{"formula": "free pair of neutral rhodium and osmium atoms", "case": "lowest-lying state found, rV(r)/(Z_1Z_2) in atomic units", "xc": "scalar-relativistic r2SCAN", "remark": "not checked against measurements", "interatomic screening function at 0.9 Å separation": 0.00729, "interatomic screening function at 1 Å separation": 0.00483}
{"formula": "gaseous WCp(NO)", "case": "name: (cyclopentadienyl)(nitrosyl)tungsten", "xc": "PBE0-D3(BJ)//ωB97X-D3(BJ)", "remark": "not checked against measurements", "vertical detachment energy of the anion [eV]": 1.52}
{"formula": "Ti(HCl)(NH2)Cl3 adsorbed on TiN(100) exposing both N and Ti atoms", "xc": "optB88-vdW//rev-vdW-DF2", "remark": "the same calculation in rev-vdW-DF2 missed its lab check", "ΔE_form (ref. Ti(s), HCl(g), NH3(g), H2(g)) [eV]": -8.69}
{"formula": "a free-standing (100) film of 6 cation layers cut from antipolar orthorhombic (Pbca) Hf0.5Zr0.5O2", "case": "indexed on a 10.0 × 5.2 × 5.1 Å cell, Hf and Zr in alternate planes, with 2 × (O replaced by 2 F) on each face per 27 Å² cell", "xc": "r2SCAN+rVV10", "remark": "not checked against measurements", "⟨d_M–F⟩ for surface μ_2-F [Å]": 2.13, "average q_Bader of surface F bound to 2 cations [e]": -0.74, "⟨d_M–O⟩ for surface μ_4-O [Å]": 2.20, "average q_Bader of surface O bound to 4 cations [e]": -1.33}
{"formula": "zinc-blende SiGe", "sg": "F-43m", "case": "vacancy of Si, an ordered alloy, charge +1, spin 1/2, about C3v symmetry, nucleus: Si with 4 Ge at 2.40 Å, 4.68 Å from the atom with the most spin, mean of 3 alike", "xc": "PBEsol on HSE06 geometries", "remark": "sensitive to the k-mesh; the isotropic part lacks core polarization", "²⁹Si isotropic hyperfine coupling constant [MHz]": 1.68, "anisotropic HF interaction constant b for ²⁹Si (defined by A∥ = a + 2b) [MHz]": -0.51}
{"formula": "polycrystalline RhAl line of CsCl type with a 1 nm non-conducting liner", "case": "trench twice as deep as wide, 295 K, diffuse walls, no grain boundaries", "xc": "PBEsol + a Boltzmann-Landauer line model", "remark": "not checked against measurements; some of the line model's inputs missed their lab checks", "per-length wire resistance in a 12 nm wide trench [Ω/μm]": 750}
{"formula": "O-site vacancy in amorphous quaternary In–Ga–Zn–O, In:Ga:Zn = 1:3:6", "case": "number of atoms: 154, sample index: 4, Fermi level: CBM, reference: ½O2", "xc": "DFT-r2SCAN", "remark": "a learned potential made the glass; not checked against measurements", "ΔE_f of the most stable configuration among the sites, q = 0 [eV]": 2.79}
{"formula": "gaseous WO(NH2)⁻", "case": "triplet, anion of: amidooxotungsten", "xc": "r2SCAN-D4//ωB97X-D3(BJ)", "remark": "the singlet is spin-contaminated, so the true gap is probably about twice this; a ground state's spin is unsure", "triplet-to-singlet electronic energy change [eV]": -0.02}
{"formula": "wz-AlN:Zn,V with 4.17% Zn and 2.08% V as percentages of all cation sites", "case": "zero stress, single Al45Zn2VN48 SQS, homogeneous polarization switching via the nonpolar h-BN-like phase", "xc": "HSE06 on r2SCAN+rVV10 geometries", "remark": "not checked against measurements", "barrier height for polarization switching [meV per formula unit]": 212.9}
{"formula": "non-crystalline In–Ga–Zn oxide with [In]:[Ga]:[Zn] = 2:2:1", "case": "Zn atom (bonded to 4 O; 2.70 Å from the defect) at interstitial H (charge -1; as a hydroxyl; nearest metals Ga at 2.7 Å, Zn at 2.7 Å, In at 2.9 Å, In at 2.9 Å and In at 3.1 Å)", "xc": "HSE06 on r2SCAN geometries", "remark": "such values missed their lab check; a learned potential made the glass; metals trap two of the electrons, and in HSE06 such forms are almost never as stable as charge +1", "⁶⁷Zn NQCC (C_Q) [MHz]": 16.1}
{"formula": "Si(100)-p(2×2) (clean, buckled dimers)", "case": "C atom (in C4H10N; bonded to 2 H, N and C; one of 2 alike) of reacted SiH3(NEt2) (split into SiH3 (on Si) and C4H10N (on Si)), 0.85 nm⁻² coverage", "xc": "PBEsol ΔSCF on r2SCAN+rVV10 geometries", "remark": "its lab check passed, but had no case like this; other products may be lower", "C 1s core-electron binding energy (CEBE) from the adsorbate-free substrate's vacuum level on a scale anchored to one measured line [eV]": 290.50}
{"formula": "gaseous TeH(CF3)", "case": "name: hydrido(trifluoromethyl)tellurium", "xc": "ωB97X-D3(BJ)", "Te–H distance [Å]": 1.649, "Te–C distance [Å]": 2.156, "C–Te–H valence angle [deg]": 91}